DFT results

HSE06 ΔSCF on r²SCAN geometries run on monoclinic zirconium(IV) oxide, hafnium atom occupying a zirconium lattice site next to a fluorine atom occupying an oxygen lattice site (Hf_Zr–F_O), charge +1, on the O site with 3 Zr at 2.05 to 2.16 Å, atom: F with 1 Hf at 2.15 Å, 2 Zr at 2.21 to 2.31 Å and 6 O at 2.51 to 2.78 Å, part of the defect (remark: such values missed their lab check, which had only other elements) finished: ΔE_B(F 1s) relative to F_O (q = +1) = 0.00 eV
r²SCAN ΔSCF on r²SCAN+rVV10 geometries run on bare TiN(100), F atom (bonded to Ti of the surface) of reacted CF (split into C (on N and Ti) and F (on Ti)), coverage 0.86 per nm² (remark: not checked against measurements; other products may be lower) finished: ΔBE(F 1s) vs. F bonded to H in HF(g) (adsorbate-free surface work function Φ added) = -7.62 eV, F 1s BE shift, initial-state part (adsorbate-free surface WF added, reference: F bonded to H in gas-phase HF) = -2.54 eV, F 1s BE shift due to final-state effects, referenced to F bound to H in HF vapor (WF of the adsorbate-free surface added to the BE) = -5.08 eV